Relaxed structures from a DFT study of Mg substituting for Al at the Σ5 (310)[001] symmetric tilt grain boundary in θ-CuAl2

They can include metastable forms and reference structures, such as a clean host or a free molecule. Learned potentials proposed many of the starting structures, and made any amorphous part.

A periodic cell (Al111Cu56Mg), relaxed in r2SCAN with the first 28 atoms held:
168
Lattice="9.5995 0 0 -2.3999 9.4891 0 0 0 26.7024" pbc="T T T"
Cu 1.197 1.057 0
Cu 3.603 1.057 0
Cu 5.996 1.057 0
Cu 8.403 1.057 0
Al 0 3.394 0
Al 4.8 3.394 0
Al 2.4 5.23 0
Al 7.2 5.23 0
Al 0 6.384 0
Al 4.8 6.384 0
Al 2.4 8.301 0
Al 7.2 8.301 0
Al 0 8.804 1.514
Al 4.8 8.804 1.514
Al 2.4 2.554 1.641
Al 7.2 2.554 1.641
Cu -1.173 4.744 1.987
Cu 1.174 4.744 1.987
Cu 3.627 4.744 1.987
Cu 5.973 4.744 1.987
Cu -1.173 4.744 24.716
Cu 1.174 4.744 24.716
Cu 3.627 4.744 24.716
Cu 5.973 4.744 24.716
Al 2.4 2.554 25.062
Al 7.2 2.554 25.062
Al 0 8.804 25.188
Al 4.8 8.804 25.188
Al 0.001 0.73 2.244
Al 4.8 0.729 2.243
Al 2.399 6.949 2.273
Al 7.199 6.949 2.272
Al -0.005 3.115 3.519
Al 4.795 3.115 3.519
Al -0.003 6.304 3.614
Al 4.797 6.304 3.614
Cu -1.199 8.563 3.786
Cu 1.193 8.565 3.788
Cu 3.601 8.564 3.789
Cu 5.992 8.565 3.789
Al 2.397 1.309 4.077
Al 7.198 1.309 4.078
Al 2.397 4.495 4.216
Al 7.197 4.495 4.215
Al 2.388 6.937 5.373
Al 7.184 6.935 5.373
Al -0.007 0.592 5.465
Al 4.792 0.595 5.463
Cu 1.192 2.83 5.735
Cu 3.589 2.83 5.736
Cu 5.992 2.831 5.733
Cu 8.389 2.828 5.736
Al -0.013 5.074 5.996
Al 4.782 5.076 5.998
Al -0.013 8.287 6.046
Al 4.787 8.293 6.051
Al 2.384 1.196 7.298
Al 7.18 1.201 7.303
Al 7.181 4.407 7.347
Al 2.382 4.403 7.355
Cu -1.221 6.652 7.606
Cu 1.177 6.651 7.604
Cu 3.577 6.658 7.604
Cu 5.975 6.654 7.608
Al 2.376 8.892 7.883
Al 7.175 8.889 7.883
Al -0.015 2.546 7.973
Al 4.78 2.55 7.974
Al -0.026 4.99 9.128
Al 4.768 4.993 9.122
Al -0.026 8.178 9.252
Al 4.769 8.186 9.251
Cu 1.176 0.914 9.555
Cu 3.573 0.92 9.557
Cu 5.974 0.93 9.57
Cu 8.367 0.926 9.568
Al 7.17 3.177 9.735
Al 2.373 3.174 9.75
Al 2.371 6.37 9.819
Al 7.174 6.37 9.815
Al -0.02 2.532 11.087
Al 4.762 2.539 11.123
Al 2.39 8.737 11.095
Al 7.147 8.74 11.099
Cu 5.999 4.745 11.34
Cu 3.546 4.755 11.333
Cu 1.186 4.747 11.353
Cu 8.338 4.737 11.352
Al -0.033 6.924 11.674
Al 4.772 6.954 11.685
Al 2.376 0.525 11.792
Al 7.166 0.709 11.848
Al 4.731 1.121 13.354
Al 0.014 1.156 13.355
Mg 2.413 3.028 13.355
Al 7.106 3.127 13.355
Al -0.058 4.264 13.354
Al 4.78 4.482 13.354
Al 2.355 6.051 13.35
Al 7.172 6.082 13.351
Cu 1.183 8.34 13.353
Cu -1.246 8.359 13.352
Cu 3.567 8.419 13.354
Cu 5.966 8.446 13.352
Al 2.373 0.521 14.915
Al 7.164 0.707 14.858
Al -0.035 6.924 15.032
Al 4.771 6.955 15.022
Cu 1.184 4.749 15.353
Cu 5.997 4.747 15.368
Cu 8.336 4.74 15.354
Cu 3.543 4.758 15.372
Al -0.022 2.535 15.619
Al 4.761 2.541 15.583
Al 2.387 8.739 15.613
Al 7.142 8.744 15.606
Al 2.366 6.37 16.888
Al 7.171 6.37 16.892
Al 2.368 3.174 16.956
Al 7.165 3.178 16.973
Cu 1.172 0.915 17.148
Cu 3.57 0.922 17.148
Cu 5.971 0.931 17.134
Cu 8.364 0.927 17.138
Al -0.024 8.181 17.454
Al 4.771 8.188 17.456
Al -0.029 4.992 17.578
Al 4.765 4.994 17.585
Al -0.016 2.548 18.73
Al 4.779 2.551 18.73
Al 2.371 8.893 18.822
Al 7.171 8.889 18.822
Cu -1.222 6.654 19.099
Cu 1.175 6.651 19.102
Cu 3.575 6.661 19.102
Cu 5.973 6.654 19.098
Al 2.384 4.404 19.348
Al 2.382 1.195 19.406
Al 7.177 1.202 19.402
Al 7.183 4.408 19.357
Al -0.018 5.074 20.708
Al 4.778 5.077 20.708
Al -0.013 8.288 20.657
Al 4.788 8.293 20.653
Cu 1.192 2.831 20.967
Cu 3.588 2.829 20.967
Cu 5.991 2.833 20.97
Cu 8.389 2.827 20.966
Al -0.004 0.594 21.239
Al 4.793 0.596 21.24
Al 2.386 6.937 21.333
Al 7.183 6.934 21.332
Al 2.398 4.496 22.487
Al 7.198 4.495 22.488
Al 2.393 1.308 22.625
Al 7.194 1.308 22.624
Cu -1.198 8.563 22.916
Cu 1.193 8.565 22.918
Cu 3.602 8.564 22.913
Cu 5.993 8.565 22.916
Al 0 6.305 23.088
Al 4.8 6.305 23.088
Al -0.004 3.118 23.183
Al 4.796 3.118 23.183
Al 2.399 6.948 24.43
Al 7.198 6.948 24.431
Al 0.002 0.73 24.457
Al 4.802 0.727 24.459

A periodic cell (Al111Cu56Mg), relaxed in r2SCAN with the first 28 atoms held:
168
Lattice="9.5995 0 0 -2.3999 9.4891 0 0 0 26.7024" pbc="T T T"
Cu 1.197 1.057 0
Cu 3.603 1.057 0
Cu 5.996 1.057 0
Cu 8.403 1.057 0
Al 0 3.394 0
Al 4.8 3.394 0
Al 2.4 5.23 0
Al 7.2 5.23 0
Al 0 6.384 0
Al 4.8 6.384 0
Al 2.4 8.301 0
Al 7.2 8.301 0
Al 0 8.804 1.514
Al 4.8 8.804 1.514
Al 2.4 2.554 1.641
Al 7.2 2.554 1.641
Cu -1.173 4.744 1.987
Cu 1.174 4.744 1.987
Cu 3.627 4.744 1.987
Cu 5.973 4.744 1.987
Cu -1.173 4.744 24.716
Cu 1.174 4.744 24.716
Cu 3.627 4.744 24.716
Cu 5.973 4.744 24.716
Al 2.4 2.554 25.062
Al 7.2 2.554 25.062
Al 0 8.804 25.188
Al 4.8 8.804 25.188
Al 0 0.729 2.244
Al 4.8 0.728 2.244
Al 2.4 6.948 2.274
Al 7.199 6.948 2.274
Al -0.004 3.115 3.516
Al 4.796 3.113 3.515
Al -0.003 6.303 3.617
Al 4.797 6.302 3.618
Cu -1.199 8.562 3.789
Cu 1.192 8.562 3.79
Cu 3.601 8.562 3.79
Cu 5.992 8.563 3.79
Al 2.398 1.307 4.076
Al 7.198 1.308 4.077
Al 2.398 4.496 4.215
Al 7.197 4.497 4.214
Al 2.387 6.936 5.383
Al 7.186 6.935 5.379
Al -0.006 0.596 5.461
Al 4.795 0.594 5.464
Cu 1.193 2.831 5.729
Cu 3.591 2.828 5.732
Cu 5.993 2.832 5.73
Cu 8.39 2.831 5.731
Al -0.013 5.078 6.001
Al 4.784 5.078 6.003
Al -0.01 8.285 6.052
Al 4.786 8.287 6.053
Al 2.384 1.197 7.295
Al 7.183 1.196 7.293
Al 2.383 4.409 7.343
Al 7.183 4.413 7.342
Cu -1.221 6.658 7.612
Cu 1.178 6.652 7.622
Cu 3.578 6.655 7.622
Cu 5.976 6.657 7.615
Al 2.377 8.887 7.886
Al 7.175 8.89 7.883
Al -0.017 2.542 7.964
Al 4.785 2.541 7.965
Al -0.035 4.984 9.119
Al 4.779 4.984 9.123
Al -0.027 8.169 9.277
Al 4.772 8.178 9.277
Cu 1.178 0.915 9.555
Cu 3.57 0.911 9.557
Cu 5.978 0.92 9.556
Cu 8.369 0.925 9.554
Al 2.373 3.167 9.718
Al 7.172 3.182 9.724
Al 7.171 6.377 9.83
Al 2.376 6.37 9.85
Al -0.034 2.534 11.081
Al 4.776 2.537 11.057
Al 2.371 8.765 11.131
Al 7.169 8.765 11.108
Cu 1.185 4.716 11.32
Cu 3.555 4.715 11.326
Cu 8.337 4.741 11.35
Cu 5.995 4.749 11.365
Al -0.037 6.947 11.721
Al 4.778 6.949 11.713
Al 2.362 0.729 11.836
Al 7.18 0.727 11.833
Al -0.031 1.2 13.354
Al 4.767 1.236 13.355
Al 2.329 3.141 13.36
Al 7.199 3.143 13.36
Al 4.757 4.241 13.355
Al -0.03 4.37 13.354
Mg 2.378 6.143 13.352
Al 7.157 6.11 13.352
Cu 5.974 8.45 13.352
Cu -1.24 8.452 13.354
Cu 1.153 8.521 13.353
Cu 3.585 8.519 13.353
Al 2.36 0.725 14.872
Al 7.177 0.724 14.875
Al -0.039 6.946 14.986
Al 4.776 6.947 14.992
Cu 5.994 4.749 15.343
Cu 1.183 4.716 15.387
Cu 3.553 4.718 15.38
Cu 8.334 4.744 15.357
Al -0.037 2.536 15.626
Al 2.366 8.767 15.577
Al 7.165 8.767 15.599
Al 4.774 2.54 15.65
Al 2.372 6.367 16.857
Al 7.169 6.376 16.877
Al 2.367 3.167 16.989
Al 7.166 3.182 16.983
Cu 1.174 0.915 17.149
Cu 3.566 0.912 17.149
Cu 5.974 0.92 17.148
Cu 8.365 0.926 17.153
Al -0.026 8.172 17.429
Al 4.773 8.179 17.43
Al -0.039 4.984 17.588
Al 4.776 4.984 17.585
Al -0.018 2.543 18.74
Al 4.783 2.543 18.74
Al 2.373 8.887 18.82
Al 7.171 8.89 18.823
Cu -1.222 6.66 19.095
Cu 1.176 6.651 19.085
Cu 3.575 6.657 19.084
Cu 5.974 6.656 19.092
Al 2.38 1.197 19.41
Al 7.18 1.194 19.414
Al 2.385 4.41 19.362
Al 7.184 4.414 19.363
Al -0.017 5.077 20.704
Al 4.78 5.077 20.702
Al -0.012 8.286 20.652
Al 4.786 8.286 20.652
Cu 1.192 2.832 20.974
Cu 3.59 2.826 20.972
Cu 5.992 2.833 20.973
Cu 8.389 2.829 20.973
Al -0.005 0.596 21.243
Al 4.796 0.594 21.24
Al 2.385 6.934 21.323
Al 7.184 6.934 21.327
Al 2.398 4.496 22.487
Al 7.197 4.497 22.488
Al 2.393 1.306 22.626
Al 7.193 1.306 22.626
Cu -1.198 8.561 22.913
Cu 1.193 8.562 22.915
Cu 3.602 8.56 22.913
Cu 5.993 8.563 22.916
Al 0 6.303 23.085
Al 4.8 6.303 23.084
Al -0.004 3.116 23.186
Al 4.796 3.115 23.186
Al 2.399 6.947 24.429
Al 7.198 6.947 24.429
Al 0.002 0.727 24.458
Al 4.802 0.726 24.458

A periodic cell (Al111Cu56Mg), relaxed in r2SCAN with the first 28 atoms held:
168
Lattice="9.5995 0 0 -2.3999 9.4891 0 0 0 26.7024" pbc="T T T"
Cu 1.197 1.057 0
Cu 3.603 1.057 0
Cu 5.996 1.057 0
Cu 8.403 1.057 0
Al 0 3.394 0
Al 4.8 3.394 0
Al 2.4 5.23 0
Al 7.2 5.23 0
Al 0 6.384 0
Al 4.8 6.384 0
Al 2.4 8.301 0
Al 7.2 8.301 0
Al 0 8.804 1.514
Al 4.8 8.804 1.514
Al 2.4 2.554 1.641
Al 7.2 2.554 1.641
Cu -1.173 4.744 1.987
Cu 1.174 4.744 1.987
Cu 3.627 4.744 1.987
Cu 5.973 4.744 1.987
Cu -1.173 4.744 24.716
Cu 1.174 4.744 24.716
Cu 3.627 4.744 24.716
Cu 5.973 4.744 24.716
Al 2.4 2.554 25.062
Al 7.2 2.554 25.062
Al 0 8.804 25.188
Al 4.8 8.804 25.188
Al 0 0.728 2.244
Al 4.8 0.729 2.245
Al 2.4 6.947 2.273
Al 7.199 6.947 2.273
Al -0.005 3.117 3.515
Al 4.797 3.116 3.514
Al -0.003 6.302 3.618
Al 4.798 6.302 3.617
Cu -1.199 8.56 3.787
Cu 1.192 8.561 3.787
Cu 3.601 8.559 3.787
Cu 5.992 8.56 3.787
Al 2.398 1.307 4.074
Al 7.198 1.307 4.073
Al 2.397 4.5 4.211
Al 7.197 4.499 4.215
Al 2.386 6.934 5.383
Al 7.188 6.933 5.381
Al -0.007 0.599 5.451
Al 4.794 0.597 5.451
Cu 1.193 2.839 5.721
Cu 3.591 2.834 5.723
Cu 5.993 2.831 5.728
Cu 8.39 2.832 5.731
Al -0.014 5.08 6.005
Al 4.785 5.076 6.001
Al 4.787 8.276 6.05
Al -0.014 8.28 6.051
Al 2.382 1.202 7.271
Al 7.184 1.194 7.281
Al 2.383 4.406 7.347
Al 7.183 4.405 7.353
Cu 3.578 6.647 7.62
Cu 5.977 6.646 7.619
Cu -1.221 6.656 7.623
Cu 1.175 6.653 7.627
Al 2.382 8.882 7.865
Al 7.171 8.885 7.866
Al -0.017 2.558 7.957
Al 4.786 2.551 7.955
Al -0.027 4.99 9.144
Al 4.771 4.98 9.141
Al -0.028 8.191 9.279
Al 4.774 8.164 9.277
Cu 1.167 0.927 9.502
Cu 3.583 0.923 9.502
Cu 5.984 0.906 9.536
Cu 8.366 0.912 9.538
Al 2.373 3.17 9.723
Al 7.173 3.172 9.732
Al 2.377 6.355 9.841
Al 7.168 6.36 9.84
Al -0.052 2.517 11.074
Al 4.797 2.507 11.07
Al 2.376 8.759 11.11
Al 7.165 8.76 11.108
Cu 1.196 4.732 11.371
Cu 3.542 4.715 11.372
Cu 5.995 4.72 11.373
Cu 8.345 4.732 11.369
Al -0.028 6.94 11.732
Al 4.772 6.917 11.714
Al 7.172 0.656 11.821
Mg 2.373 0.808 11.855
Al -0.081 1.169 13.372
Al 4.826 1.168 13.375
Al 7.173 3.076 13.365
Al 4.766 4.234 13.363
Al -0.033 4.259 13.362
Al 2.367 6.082 13.354
Al 7.165 6.074 13.363
Cu -1.244 8.406 13.38
Cu 1.182 8.406 13.382
Cu 3.57 8.403 13.361
Cu 5.971 8.406 13.357
Al 2.361 3.145 13.678
Al 2.37 0.634 14.881
Al 7.171 0.654 14.891
Al -0.035 6.925 15.009
Al 4.773 6.928 15.008
Cu 1.185 4.748 15.37
Cu 5.996 4.741 15.353
Cu 8.336 4.737 15.355
Cu 3.548 4.751 15.366
Al -0.046 2.534 15.644
Al 4.782 2.535 15.645
Al 2.372 8.751 15.614
Al 7.161 8.75 15.611
Al 2.373 6.368 16.893
Al 7.17 6.364 16.889
Al 2.369 3.168 16.977
Al 7.166 3.176 16.985
Cu 1.174 0.913 17.145
Cu 3.567 0.916 17.148
Cu 5.975 0.915 17.161
Cu 8.364 0.915 17.163
Al -0.025 8.171 17.447
Al 4.773 8.172 17.442
Al -0.033 4.987 17.585
Al 4.77 4.983 17.587
Al -0.018 2.544 18.737
Al 4.78 2.545 18.739
Al 2.371 8.885 18.829
Al 7.172 8.883 18.827
Cu 1.176 6.647 19.102
Cu 5.974 6.648 19.099
Cu -1.223 6.651 19.101
Cu 3.578 6.653 19.102
Al 2.38 1.194 19.409
Al 7.178 1.194 19.418
Al 2.386 4.404 19.357
Al 7.183 4.406 19.363
Al -0.019 5.072 20.711
Al 4.781 5.071 20.709
Al -0.013 8.285 20.655
Al 4.789 8.284 20.657
Cu 1.191 2.829 20.971
Cu 3.589 2.823 20.97
Cu 5.991 2.83 20.976
Cu 8.388 2.825 20.973
Al -0.005 0.592 21.245
Al 4.795 0.594 21.246
Al 2.386 6.932 21.334
Al 7.186 6.933 21.333
Al 2.398 4.492 22.489
Al 7.197 4.493 22.491
Al 2.394 1.305 22.627
Al 7.192 1.305 22.629
Cu -1.197 8.561 22.915
Cu 1.193 8.562 22.918
Cu 3.602 8.56 22.916
Cu 5.993 8.562 22.919
Al 0 6.303 23.088
Al 4.8 6.303 23.087
Al -0.005 3.116 23.186
Al 4.796 3.117 23.186
Al 2.399 6.946 24.431
Al 7.199 6.947 24.431
Al 0.001 0.727 24.458
Al 4.802 0.728 24.458

A periodic cell (Al111Cu56Mg), relaxed in r2SCAN with the first 28 atoms held:
168
Lattice="9.5995 0 0 -2.3999 9.4891 0 0 0 26.7024" pbc="T T T"
Cu 1.197 1.057 0
Cu 3.603 1.057 0
Cu 5.996 1.057 0
Cu 8.403 1.057 0
Al 0 3.394 0
Al 4.8 3.394 0
Al 2.4 5.23 0
Al 7.2 5.23 0
Al 0 6.384 0
Al 4.8 6.384 0
Al 2.4 8.301 0
Al 7.2 8.301 0
Al 0 8.804 1.514
Al 4.8 8.804 1.514
Al 2.4 2.554 1.641
Al 7.2 2.554 1.641
Cu -1.173 4.744 1.987
Cu 1.174 4.744 1.987
Cu 3.627 4.744 1.987
Cu 5.973 4.744 1.987
Cu -1.173 4.744 24.716
Cu 1.174 4.744 24.716
Cu 3.627 4.744 24.716
Cu 5.973 4.744 24.716
Al 2.4 2.554 25.062
Al 7.2 2.554 25.062
Al 0 8.804 25.188
Al 4.8 8.804 25.188
Al 0 0.729 2.245
Al 4.8 0.731 2.245
Al 2.399 6.946 2.273
Al 7.198 6.946 2.273
Al -0.005 3.113 3.516
Al 4.795 3.114 3.517
Al -0.003 6.299 3.621
Al 4.796 6.3 3.617
Cu -1.199 8.559 3.786
Cu 1.191 8.56 3.785
Cu 3.601 8.559 3.786
Cu 5.992 8.56 3.788
Al 2.397 1.304 4.077
Al 7.197 1.307 4.073
Al 2.396 4.493 4.213
Al 7.198 4.492 4.213
Al 4.79 0.596 5.448
Al 2.382 6.932 5.375
Al 7.191 6.93 5.376
Al -0.004 0.596 5.45
Cu 1.192 2.831 5.731
Cu 3.588 2.828 5.733
Cu 5.992 2.828 5.732
Cu 8.391 2.826 5.734
Al -0.015 5.074 6.007
Al 4.784 5.068 6.001
Al -0.013 8.276 6.05
Al 4.786 8.28 6.044
Al 2.384 1.195 7.294
Al 7.182 1.198 7.289
Al 7.182 4.403 7.349
Al 2.383 4.397 7.353
Cu -1.221 6.65 7.626
Cu 1.176 6.643 7.628
Cu 3.573 6.638 7.603
Cu 5.981 6.64 7.603
Al 2.351 8.89 7.851
Al 7.204 8.895 7.856
Al -0.014 2.546 7.97
Al 4.78 2.546 7.97
Al -0.028 4.979 9.148
Al 4.774 4.976 9.146
Al 4.774 8.253 9.097
Al -0.029 8.151 9.301
Cu 5.973 0.916 9.546
Cu 1.18 0.901 9.561
Cu 3.572 0.895 9.555
Cu 8.373 0.923 9.555
Al 2.37 3.153 9.73
Al 7.178 3.163 9.727
Al 2.369 6.351 9.841
Al 7.179 6.356 9.841
Al -0.029 2.515 11.071
Al 4.774 2.497 11.095
Al 2.363 8.75 11.114
Al 7.18 8.752 11.115
Cu 1.192 4.721 11.384
Cu 3.527 4.664 11.354
Cu 6.012 4.667 11.354
Cu 8.35 4.72 11.383
Al -0.029 6.911 11.74
Mg 4.772 6.951 11.662
Al 2.378 0.665 11.837
Al 7.168 0.665 11.842
Al 7.11 3.102 13.347
Al -0.017 1.196 13.369
Al 4.76 1.175 13.37
Al 2.427 3.097 13.367
Al -0.032 4.152 13.367
Al 4.768 4.386 13.356
Al 2.348 6.084 13.372
Al 7.188 6.085 13.375
Cu -1.231 8.426 13.368
Cu 1.171 8.415 13.367
Cu 3.557 8.463 13.395
Cu 5.983 8.477 13.393
Al 2.377 0.681 14.883
Al 7.165 0.71 14.883
Al -0.029 6.925 15.006
Al 4.77 6.934 14.968
Cu 1.193 4.738 15.342
Cu 8.343 4.741 15.341
Cu 3.539 4.738 15.364
Cu 5.997 4.743 15.364
Al 4.769 2.546 15.618
Al 2.365 8.765 15.618
Al 7.173 8.77 15.616
Al -0.028 2.539 15.658
Al 2.37 6.368 16.879
Al 7.175 6.371 16.879
Al 2.372 3.184 16.986
Al 7.167 3.184 16.982
Cu 1.178 0.926 17.155
Cu 3.57 0.929 17.155
Cu 5.976 0.927 17.154
Cu 8.365 0.925 17.159
Al -0.024 8.181 17.437
Al 4.775 8.174 17.426
Al -0.03 4.992 17.574
Al 4.772 4.993 17.582
Al -0.016 2.555 18.741
Al 4.784 2.555 18.74
Al 2.375 8.893 18.824
Al 7.173 8.893 18.827
Cu -1.22 6.659 19.093
Cu 1.177 6.655 19.093
Cu 3.579 6.662 19.093
Cu 5.976 6.657 19.092
Al 2.383 1.201 19.414
Al 7.18 1.202 19.415
Al 2.387 4.413 19.363
Al 7.185 4.411 19.36
Al -0.017 5.077 20.705
Al 4.782 5.078 20.704
Al -0.011 8.29 20.654
Al 4.789 8.289 20.655
Cu 1.193 2.834 20.975
Cu 3.59 2.83 20.974
Cu 5.993 2.834 20.975
Cu 8.39 2.83 20.972
Al -0.003 0.597 21.245
Al 4.795 0.598 21.245
Al 2.387 6.936 21.328
Al 7.187 6.936 21.328
Al 2.398 4.499 22.488
Al 7.198 4.497 22.489
Al 2.395 1.306 22.628
Al 7.195 1.307 22.627
Cu -1.197 8.562 22.915
Cu 1.194 8.564 22.917
Cu 3.603 8.563 22.915
Cu 5.993 8.564 22.917
Al 0.001 6.304 23.085
Al 4.8 6.304 23.085
Al -0.004 3.118 23.186
Al 4.796 3.118 23.187
Al 2.398 6.947 24.43
Al 7.2 6.947 24.43
Al 0.002 0.728 24.458
Al 4.801 0.729 24.457

A periodic cell (Al111Cu56Mg), relaxed in r2SCAN with the first 28 atoms held:
168
Lattice="9.5995 0 0 -2.3999 9.4891 0 0 0 26.7024" pbc="T T T"
Cu 1.197 1.057 0
Cu 3.603 1.057 0
Cu 5.996 1.057 0
Cu 8.403 1.057 0
Al 0 3.394 0
Al 4.8 3.394 0
Al 2.4 5.23 0
Al 7.2 5.23 0
Al 0 6.384 0
Al 4.8 6.384 0
Al 2.4 8.301 0
Al 7.2 8.301 0
Al 0 8.804 1.514
Al 4.8 8.804 1.514
Al 2.4 2.554 1.641
Al 7.2 2.554 1.641
Cu -1.173 4.744 1.987
Cu 1.174 4.744 1.987
Cu 3.627 4.744 1.987
Cu 5.973 4.744 1.987
Cu -1.173 4.744 24.716
Cu 1.174 4.744 24.716
Cu 3.627 4.744 24.716
Cu 5.973 4.744 24.716
Al 2.4 2.554 25.062
Al 7.2 2.554 25.062
Al 0 8.804 25.188
Al 4.8 8.804 25.188
Al 0.001 0.73 2.245
Al 4.801 0.728 2.245
Al 2.399 6.949 2.275
Al 7.199 6.947 2.275
Al -0.006 3.116 3.516
Al 4.796 3.115 3.511
Al -0.003 6.303 3.615
Al 4.797 6.304 3.617
Cu -1.2 8.562 3.79
Cu 1.191 8.565 3.791
Cu 3.601 8.564 3.791
Cu 5.992 8.562 3.79
Al 2.397 1.308 4.076
Al 7.196 1.309 4.074
Al 2.396 4.499 4.209
Al 7.198 4.502 4.213
Al 2.385 6.937 5.373
Al 7.185 6.938 5.385
Al -0.007 0.598 5.46
Al 4.792 0.596 5.468
Cu 1.191 2.835 5.73
Cu 3.589 2.835 5.722
Cu 5.993 2.836 5.719
Cu 8.388 2.831 5.728
Al -0.021 5.08 5.996
Al 4.79 5.077 5.999
Al -0.013 8.29 6.05
Al 4.785 8.291 6.052
Al 2.377 1.205 7.286
Al 7.185 1.209 7.289
Al 2.382 4.41 7.331
Al 7.182 4.417 7.336
Cu -1.224 6.667 7.626
Cu 1.169 6.656 7.6
Cu 3.583 6.657 7.598
Cu 5.975 6.664 7.628
Al 4.784 2.554 7.95
Al 2.375 8.897 7.895
Al 7.173 8.903 7.889
Al -0.022 2.541 7.963
Al -0.061 4.966 9.12
Al 4.802 4.965 9.126
Al -0.033 8.178 9.282
Al 4.773 8.175 9.287
Cu 5.992 0.947 9.524
Cu 3.555 0.953 9.525
Cu 1.173 0.929 9.567
Cu 8.37 0.926 9.566
Al 2.366 3.185 9.721
Al 7.177 3.19 9.724
Al 2.378 6.182 9.731
Al 7.167 6.386 9.851
Al -0.036 2.53 11.11
Al 4.775 2.508 11.056
Mg 2.368 8.68 11.08
Al 7.169 8.773 11.13
Cu 1.192 4.731 11.362
Cu 3.549 4.717 11.379
Cu 5.99 4.732 11.377
Cu 8.337 4.741 11.357
Al -0.046 6.934 11.737
Al 4.78 6.918 11.732
Al 2.354 0.7 11.862
Al 7.187 0.689 11.856
Al 4.768 4.121 13.349
Al -0.036 1.168 13.373
Al 4.774 1.151 13.353
Al 2.307 3.108 13.397
Al 7.226 3.095 13.397
Al -0.036 4.367 13.359
Al 2.376 6.104 13.35
Al 7.151 6.084 13.358
Cu -1.239 8.423 13.378
Cu 1.16 8.422 13.414
Cu 3.574 8.408 13.414
Cu 5.972 8.412 13.374
Al 2.363 0.679 14.889
Al 7.173 0.664 14.893
Al -0.044 6.922 15.018
Al 4.776 6.91 15.019
Cu 3.542 4.723 15.324
Cu 5.986 4.719 15.328
Cu 1.196 4.735 15.357
Cu 8.333 4.727 15.358
Al -0.031 2.532 15.623
Al 4.767 2.511 15.639
Al 2.366 8.748 15.634
Al 7.165 8.748 15.621
Al 2.375 6.349 16.883
Al 7.164 6.35 16.878
Al 2.368 3.172 16.977
Al 7.163 3.172 16.98
Cu 1.173 0.915 17.156
Cu 3.564 0.916 17.163
Cu 5.976 0.915 17.162
Cu 8.366 0.917 17.159
Al 4.774 8.172 17.446
Al -0.028 8.173 17.452
Al -0.033 4.979 17.58
Al 4.767 4.979 17.566
Al -0.018 2.544 18.74
Al 4.782 2.548 18.74
Al 2.373 8.878 18.827
Al 7.169 8.882 18.832
Cu -1.224 6.648 19.097
Cu 1.174 6.643 19.098
Cu 3.578 6.644 19.095
Cu 5.974 6.64 19.092
Al 2.378 1.192 19.417
Al 7.181 1.192 19.418
Al 2.384 4.4 19.359
Al 7.185 4.399 19.36
Al -0.018 5.067 20.707
Al 4.781 5.067 20.708
Al -0.013 8.28 20.655
Al 4.787 8.279 20.654
Cu 1.192 2.827 20.975
Cu 3.59 2.822 20.972
Cu 5.992 2.827 20.975
Cu 8.389 2.823 20.975
Al -0.005 0.591 21.245
Al 4.797 0.59 21.243
Al 2.386 6.928 21.331
Al 7.185 6.929 21.33
Al 2.398 4.491 22.489
Al 7.197 4.492 22.489
Al 2.393 1.302 22.627
Al 7.193 1.302 22.629
Cu -1.197 8.559 22.916
Cu 1.193 8.56 22.918
Cu 3.602 8.558 22.915
Cu 5.993 8.559 22.918
Al 0 6.301 23.085
Al 4.801 6.3 23.084
Al -0.004 3.115 23.187
Al 4.795 3.115 23.187
Al 2.399 6.945 24.431
Al 7.199 6.946 24.432
Al 0.002 0.726 24.458
Al 4.803 0.725 24.458
